Formula; Space group; Case; Functional; Remark; B_0 [GPa]; measured
CaLaBi; Cmm2; 2 + 2 superlattice; PET-OMAD-S (machine-learned potential); -; 38; -
In3Ga3P2As2Sb2; Pmm2, #25; 1:1 superlattice; PET-MAD-S 1.6+D3(BJ) (machine-learned potential); -; 59; -
MoWGe2Si2; Amm2, #38; 1:1 superlattice; PET-OMat-S (machine-learned potential); -; 181; -
Co4AgAuZn2; P2/m, #10; 1:1 superlattice; PET-OMat-S (machine-learned potential); -; 137; -
CoPt; P4/nmm; 2 + 2 superlattice; EAM (force field); -; 218; -
IrPd; Pmmm, #47; 3:3 superlattice; DFT (PBEsol); -; 285; -
Ni6FePt; R-3m; 2 + 2 superlattice; EAM (force field); -; 188; -
AlInGa2SbAs3; P3m1, #156; 3:3 superlattice; SevenNet-0+D3(BJ) (machine-learned potential); -; 54; -
Si3CSn2; Cm, #8; -; MACE-MPA-0 (machine-learned potential); -; 70; -
Li2MgAg; Pmmm, #47; 3:3 superlattice; DFT (PBE); -; 31; -
SnGeSi4; I-4m2; 1 + 1 superlattice; GFN1-xTB (tight binding); -; 78; -
Ti2NbVSi3Pd; Pmm2, #25; 1:1 superlattice; PET-OMAD-S (machine-learned potential); doubtful: it relaxed to a cell whose proportions differ from the given one's by over 8%; 164; -
Pd2GeSi; Pmn21, #31; -; PET-OMat-S (machine-learned potential); -; 134; -
FeMnB2; Pmn21, #31; -; PET-OMat-S (machine-learned potential); -; 243; -
Mg3AsP; Cmme; 1 + 1 superlattice; MACE-MPA-0+D3(BJ) (machine-learned potential); -; 58; -
AlInB4P4As2; P-4m2, #115; 1:1 superlattice; SevenNet-0 (machine-learned potential); -; 102; -
Al4P2AsSb; Cm, #8; -; PET-OMAD-S (machine-learned potential); -; 69; -
InGaAsBi; Pmm2; -; PET-MAD-S 1.6 (machine-learned potential); -; 47; -
TaWMo2As2P2; Pm, #6; 1:1 superlattice; SevenNet-l3i5 (machine-learned potential); -; 162; -
TiSnSi2Ge4; P-42m, #111; 1:1 superlattice; DFT (PBE); -; 59; -
Al2Ga2P3N; Cm, #8; 2:2 superlattice; PET-OMAD-S (machine-learned potential); -; 81; -
AlGaNP; Pm, #6; 1:1 superlattice; MACE-MPA-0 (machine-learned potential); -; 99; -
Ca3La3Pb2; R-3m, #166; 1:1 superlattice; DFT (PBEsol); -; 36; -
ZrTiSe2S2; P-3m1; 2 + 2 superlattice; DFT-LDA; -; 43; -
Cu2CoSn; Cmcm, #63; -; SevenNet-0 (machine-learned potential); -; 124; -
Ca2SrMgSi2; P21/c, #14; 2:2 superlattice; PET-OMat-S+D3(BJ) (machine-learned potential); -; 36; -
zinc-blende gallium(III) phosphide; -; -; PET-OMat-S+D3(BJ) (machine-learned potential); -; 82; bulk modulus = 89 GPa (cubic)
Zn4TeSeS2; Cm, #8; 1:1 superlattice; SevenNet-l3i5 (machine-learned potential); -; 57; -
InGaPAs; P-4m2, #115; 2:2 superlattice; DFT (PBEsol); -; 68; -
CdMgZn2Se2S2; P-42m, #111; 2:2 superlattice; PET-MAD-S 1.6 (machine-learned potential); -; 60; -
Mo2S2TeSe; R3m; 2 + 2 superlattice; PET-OMat-S+D3(BJ) (machine-learned potential); -; 58; -
Ba2Ag2BiAs; P-6m2, #187; 1:1 superlattice; PET-MAD-S 1.6 (machine-learned potential); -; 41; -